Simulation summary

| Crystal | Space group | Method | G-modulus [GPa] | Young's modulus [GPa] | Poisson coefficient | ρ [g cm⁻³] | B [GPa] | Universal anisotropy index (5G_V/GR + KV/KR − 6) |
|---|---|---|---|---|---|---|---|---|
| Cl₂ErO₃RbSe | P2₁/c, #14 | DFT-r2SCAN | 14.5 | 37.4 | 0.29 | 3.95 | 24.3 | 4.6 |